DFT results

orthorhombic Rb2P3(111)/tetragonal MnO2(110) heterostructure / r²SCAN+rVV10 with HSE06 band edges / VBM of the film relative to the substrate: 1.21 eV / CBM of the film relative to the substrate: 0.79 eV